DFT results

crystal  case  theory  remark  result
CH2CC on Al-terminated θ-CuAl2(001)  -  optB88-vdW//rev-vdW-DF2  the same calculation in rev-vdW-DF2 missed its lab check; the surface itself rearranges  reaction energy of formation from gaseous CH4 and gaseous H2 3.56 eV
gas-phase reaction ZnMe(NEt2) → ZnMe + NEt2  -  PBE0-D3(BJ)  not checked against measurements  BDE at 298 K 282.1 kJ mol⁻¹; entropy of reaction at 298 K and 1 bar 166 J/(mol K)
reactant complex of the gas-phase reaction Si(CH3)3(NHSi(CH3)3) + Si(OH)2(OSiH3)2 → Si(CH3)3(OSi(OH)(OSiH3)2) + Si(CH3)3(NH2)  singlet; second reactant: a molecular model of a geminal silanol; surface modeled: silica  ωB97X-D3(BJ)  -  entropy relative to the separated reactants at 298 K and 1 bar -196.8 J/(mol K); sum of Hirshfeld charges on the atoms of the first reactant 0.09 e
polar orthorhombic (Pca21) Hf0.5Zr0.5O2 with Ge on 9.38% of the cation sites  stress-free, one quasi-random Zr15Hf14Ge3O64 cell  GGA-PBEsol  not checked against measurements  a 5.278 Å; b 4.997 Å; cell parameter c 5.043 Å